{"formula": "W3MoSe8", "sg": "Imm2", "case": "+1.6% biaxial strain in the (010) plane", "xc": "GFN1-xTB (tight binding)", "strain energy per atom [meV per atom]": 5.626, "direction-averaged in-plane stress σip (positive for tension) [GPa]": 2.879}
{"formula": "Ge3Ni2SiZr2", "sg": "Pm, no. 6", "case": "under +1.8% shear between [100] and [010]", "xc": "MACE-MPA-0 (machine-learned potential)", "strain energy per atom [meV per atom]": 0.685, "shear component of the stress tensor [GPa]": 0.770}
{"formula": "CdI2", "case": "sheet, -1% biaxial strain in its plane", "xc": "SevenNet-0 (machine-learned potential)", "strain energy per atom [meV per atom]": 1.019, "average in-plane stress (tensile positive) [N/m]": -0.307}
{"formula": "CdTe2Zn", "sg": "Cm, no. 8", "case": "-3% biaxial strain parallel to (001)", "xc": "MACE-MPA-0+D3(BJ) (machine-learned potential)", "strain energy per atom [meV per atom]": 10.82, "direction-averaged in-plane stress σip (positive for tension) [GPa]": -1.859}
{"formula": "CoFeNiPt", "sg": "Pmmm, no. 47", "case": "ε_biax = +1.6% in the (010) plane, all other strains zero", "xc": "EAM (force field)", "strain energy per atom [meV per atom]": 6.948, "direction-averaged in-plane stress σip (positive for tension) [GPa]": 5.720}
{"formula": "AgI2In", "sg": "I4/mcm, no. 140", "case": "-1% biaxial strain parallel to (110)", "xc": "MACE-MPA-0 (machine-learned potential)", "strain energy per atom [meV per atom]": 0.747, "direction-averaged in-plane stress σip (positive for tension) [GPa]": -0.346}
{"formula": "Br2CuLi", "sg": "P-4m2, no. 115", "case": "-1.5% biaxial strain parallel to (001)", "xc": "PBE+D3", "remark": "doubtful: it relaxed to a cell whose proportions differ from the given one's by over 8%", "strain energy per atom [meV per atom]": 0.342, "direction-averaged in-plane stress σip (positive for tension) [GPa]": -0.170}
{"formula": "Ge2Si3", "sg": "Cm, no. 8", "case": "-3% biaxial strain parallel to (010)", "xc": "CHGNet 0.3.0 (machine-learned potential)", "strain energy per atom [meV per atom]": 9.995, "direction-averaged in-plane stress σip (positive for tension) [GPa]": -2.390}
{"formula": "AgCo2", "sg": "I4/mmm, no. 139", "case": "-1.2% biaxial strain parallel to (001)", "xc": "EAM (force field)", "strain energy per atom [meV per atom]": 1.477, "direction-averaged in-plane stress σip (positive for tension) [GPa]": -1.524}
{"formula": "H3MnNa", "sg": "Pm-3m, no. 221", "case": "+0.75% biaxial strain parallel to (111)", "xc": "MS2", "remark": "not the ground state; doubtful: it includes the strain energy of another functional's geometry", "strain energy per atom [meV per atom]": -0.530}
{"formula": "PtPdSi", "sg": "F-43m", "case": "+3% biaxial strain in the (001) plane", "xc": "PBE", "remark": "doubtful", "strain energy per atom [meV per atom]": 16.21}
{"formula": "C6NbTa3Ti2", "sg": "Pm, no. 6", "case": "+1.5% biaxial strain parallel to (001)", "xc": "SevenNet-l3i5 (machine-learned potential)", "strain energy per atom [meV per atom]": 7.620, "direction-averaged in-plane stress σip (positive for tension) [GPa]": 7.320}